Calculated properties

Q: What does PBEsol+DMFT give for a Co substitutional on Hf (Co$_\text{Hf}$) in rocksalt hafnium(III) nitride (space group Fm$\bar{3}$m) (substituted fraction x = 1/16)?
A: The maximum long-time d-shell magnetic moment in the paramagnetic phase is 1.885 μ_B and the largest instantaneous d-shell magnetic moment is 1.970 μ_B.

Task: estimate the PBEsol+DMFT result for tetragonal MnPd$_2$Au (space group P4/mmm).
Answer: maximum long-time d-shell magnetic moment in the paramagnetic phase 4.130 μ_B and largest instantaneous d-shell magnetic moment 4.205 μ_B

Q: What does PBEsol+DMFT give for orthorhombic RhIrPt$_2$ (space group F222)?
A: The maximum long-time d-shell magnetic moment in the paramagnetic phase is 0.153 μ_B, the largest instantaneous d-shell magnetic moment is 1.294 μ_B and the mass enhancement m*/m is 1.075.

Q: What does PBEsol+DMFT give for a Ga substitutional on B (Ga$_\text{B}$) in orthorhombic FeNiB (space group Pnma) (25% Ga doping)?
A: The maximum long-time d-shell magnetic moment in the paramagnetic phase is 1.828 μ_B and the largest instantaneous d-shell magnetic moment is 2.339 μ_B.

Task: estimate the PBEsol+DMFT result for a Re substitutional on Pt (Re$_\text{Pt}$) in LT-TiPtGe (substituted fraction x = 1/8).
Answer: maximum long-time d-shell magnetic moment in the paramagnetic phase 0.272 μ_B and largest instantaneous d-shell magnetic moment 1.578 μ_B

Q: What does PBEsol+DMFT give for Sb substituting for As in Pt5NiAs (space group Pmmm) (1 in 4)?
A: The maximum long-time d-shell magnetic moment in the paramagnetic phase is 0.561 μ_B and the largest instantaneous d-shell magnetic moment is 1.062 μ_B.

Q: What does PBEsol+DMFT give for Sb substituting for Rh in L12 TaRh3 (space group Pm-3m) (1 in 24)?
A: The maximum long-time d-shell magnetic moment in the paramagnetic phase is 0.077 μ_B and the largest instantaneous d-shell magnetic moment is 1.265 μ_B.

Q: What does PBEsol+DMFT give for a (110) slab of monoclinic Hf$_2$Zr$_2$VN$_5$ (space group C2/m) (11.9 Å slab)?
A: The maximum long-time d-shell magnetic moment in the paramagnetic phase is 1.827 μ_B and the largest instantaneous d-shell magnetic moment is 2.366 μ_B.

Task: estimate the PBEsol+DMFT result for a (001)-oriented film of Nb$_2$Cu (ca. 9 Å thick, outermost niobium exchanged for vanadium).
Answer: maximum long-time d-shell magnetic moment in the paramagnetic phase 1.728 μ_B and largest instantaneous d-shell magnetic moment 2.487 μ_B

Q: What does PBEsol+DMFT give for CrPt2Pd (space group P4/mmm)?
A: The maximum long-time d-shell magnetic moment in the paramagnetic phase is 3.694 μ_B and the largest instantaneous d-shell magnetic moment is 3.901 μ_B.

Q: What does PBEsol+DMFT give for monoclinic BaLaFeBiO$_6$ (space group Cm)?
A: The maximum long-time d-shell magnetic moment in the paramagnetic phase is 4.383 μ_B and the largest instantaneous d-shell magnetic moment is 4.459 μ_B.

Task: estimate the PBEsol+DMFT result for L10 CoPt.
Answer: maximum long-time d-shell magnetic moment in the paramagnetic phase 1.409 μ_B and largest instantaneous d-shell magnetic moment 1.848 μ_B

Q: What does PBEsol+DMFT give for an As substitutional on Sb (As$_\text{Sb}$) (site 2 of 3) in orthorhombic La$_2$MnPd$_3$Sb$_4$ (space group C222) (substituted fraction x = 1/12) (remark: not the ground state)?
A: The maximum long-time d-shell magnetic moment in the paramagnetic phase is 3.546 μ_B and the largest instantaneous d-shell magnetic moment is 3.678 μ_B.

Q: What does PBEsol+DMFT give for Al substituting for Sb in Ni2SnSb (space group Pmmn) (1 in 8)?
A: The maximum long-time d-shell magnetic moment in the paramagnetic phase is 0.057 μ_B and the largest instantaneous d-shell magnetic moment is 0.966 μ_B.

Task: estimate the PBEsol+DMFT result for a (110) slab of cubic LiNbFeSn (space group F$\bar{4}$3m) (8.6 Å slab).
Answer: maximum long-time d-shell magnetic moment in the paramagnetic phase 1.570 μ_B, largest instantaneous d-shell magnetic moment 2.193 μ_B and mass enhancement m*/m 2.587

Q: What does PBEsol+DMFT give for a (110) slab of cubic CrCo$_2$Ge (space group Fm$\bar{3}$m) (4.0 Å slab)?
A: The maximum long-time d-shell magnetic moment in the paramagnetic phase is 3.187 μ_B and the largest instantaneous d-shell magnetic moment is 3.523 μ_B.

Q: What does PBEsol+DMFT give for NiCo2S4 (space group I41/amd)?
A: The maximum long-time d-shell magnetic moment in the paramagnetic phase is 0.120 μ_B and the largest instantaneous d-shell magnetic moment is 1.347 μ_B.

Q: What does PBEsol+DMFT give for cubic BeCu$_3$S$_4$ (space group P$\bar{4}$3m)?
A: The maximum long-time d-shell magnetic moment in the paramagnetic phase is 0.027 μ_B, the largest instantaneous d-shell magnetic moment is 0.530 μ_B and the mass enhancement m*/m is 1.033.

Q: What does PBEsol+DMFT give for the point defect Co_Mn in MnRb3H5 (space group I4/mcm) (1 in 4) (remark: not the ground state)?
A: The maximum long-time d-shell magnetic moment in the paramagnetic phase is 4.700 μ_B and the largest instantaneous d-shell magnetic moment is 4.733 μ_B.

Q: What does PBEsol+DMFT give for ZrTaCoSi2 (space group I-4m2)?
A: The maximum long-time d-shell magnetic moment in the paramagnetic phase is 0.648 μ_B, the largest instantaneous d-shell magnetic moment is 1.526 μ_B and the mass enhancement m*/m is 1.518.

Task: estimate the PBEsol+DMFT result for neutral antisite Co on the Ir sublattice (Co$_\text{Ir}$) (site 1 of 3) in orthorhombic Ir$_5$Co$_3$ (space group Cmmm) (calculated in a cell of 32 atoms).
Answer: maximum long-time d-shell magnetic moment in the paramagnetic phase 0.764 μ_B and largest instantaneous d-shell magnetic moment 1.633 μ_B

Task: estimate the PBEsol+DMFT result for a (0001) slab of rhombohedral FeCo$_4$ (space group R$\bar{3}$m) (8.0 Å slab).
Answer: maximum long-time d-shell magnetic moment in the paramagnetic phase 2.193 μ_B and largest instantaneous d-shell magnetic moment 2.561 μ_B

Task: estimate the PBEsol+DMFT result for monoclinic Cr$_2$Rh$_3$Pt$_4$ (space group C2/m) (remark: not the ground state).
Answer: maximum long-time d-shell magnetic moment in the paramagnetic phase 2.727 μ_B and largest instantaneous d-shell magnetic moment 3.246 μ_B

Task: estimate the PBEsol+DMFT result for tetragonal Sc$_3$TiIr$_4$ (space group P4/mmm).
Answer: maximum long-time d-shell magnetic moment in the paramagnetic phase 0.116 μ_B and largest instantaneous d-shell magnetic moment 1.545 μ_B

Task: estimate the PBEsol+DMFT result for orthorhombic Pd$_6$AgGa$_2$ (space group Fmmm).
Answer: maximum long-time d-shell magnetic moment in the paramagnetic phase 0.014 μ_B, largest instantaneous d-shell magnetic moment 0.678 μ_B and mass enhancement m*/m 1.030

Q: What does PBEsol+DMFT give for orthorhombic YCoSn (space group Pnma)?
A: The maximum long-time d-shell magnetic moment in the paramagnetic phase is 0.338 μ_B, the largest instantaneous d-shell magnetic moment is 1.472 μ_B and the mass enhancement m*/m is 1.467.

Q: What does PBEsol+DMFT give for rhombohedral Tl$_2$InTiCl$_6$ (space group R$\bar{3}$)?
A: The maximum long-time d-shell magnetic moment in the paramagnetic phase is 1.001 μ_B and the largest instantaneous d-shell magnetic moment is 1.397 μ_B.

Task: estimate the PBEsol+DMFT result for tetragonal Ba$_2$FeO$_2$F$_2$ (space group I4/mmm).
Answer: maximum long-time d-shell magnetic moment in the paramagnetic phase 3.815 μ_B and largest instantaneous d-shell magnetic moment 3.840 μ_B

Q: What does PBEsol+DMFT give for a (010)-oriented film of MnIr$_5$ (ca. 11 Å thick, outermost iridium exchanged for rhodium)?
A: The maximum long-time d-shell magnetic moment in the paramagnetic phase is 2.332 μ_B and the largest instantaneous d-shell magnetic moment is 2.919 μ_B.

Task: estimate the PBEsol+DMFT result for trigonal Nb$_2$Sn$_2$S$_7$Se (space group P3m1).
Answer: maximum long-time d-shell magnetic moment in the paramagnetic phase 0.249 μ_B and largest instantaneous d-shell magnetic moment 1.696 μ_B

Q: What does PBEsol+DMFT give for Sc3HfCo4 (space group Pmmm)?
A: The maximum long-time d-shell magnetic moment in the paramagnetic phase is 0.318 μ_B and the largest instantaneous d-shell magnetic moment is 1.446 μ_B.

Task: estimate the PBEsol+DMFT result for RuCoNi2 (space group P-6m2).
Answer: maximum long-time d-shell magnetic moment in the paramagnetic phase 1.043 μ_B and largest instantaneous d-shell magnetic moment 1.710 μ_B